Computed values

## SnSTe [C2/m], -1.6% biaxial strain in the (100) plane
r2SCAN meta-GGA results
theoretical E_g: 0.00 eV